| Compound | Space group | Theory | Elastic constant (C44) [GPa] | Elastic constant (C55) [GPa] | Elastic constant (C66) [GPa] |
|---|---|---|---|---|---|
| PbYCuS3 | Pnma | r2SCAN | 34.9 | 21.0 | 32.0 |